DFT results

Compound & System & Method & Remark & Rh 3d5/2 core-level binding energy (CLBE, Fermi-level reference, aligned to one measured peak) [eV] & Rh 3d5/2 core-level shift with respect to the substrate line [eV] & Rh 3d5/2 core-level shift excluding final-state screening, relative to the same line of the substrate [eV] & Rh 3d5/2 final-state shift vs. the substrate line [eV] \\
\hline
bare Rh(111) & surface Rh atom (bonded to 9 Rh, and to C of the adsorbate; 0.1 Å above the adsorbate-free surface's top heavy atom) beside intact adsorbed Ru(EtCp)2, coverage 1.01 per nm² & r²SCAN ΔSCF on r²SCAN+rVV10 geometries & its lab check passed, but had no case like this; partly dissociated, with a bond stretched by over 18% & 307.05 & -0.17 & -0.40 & 0.23 \\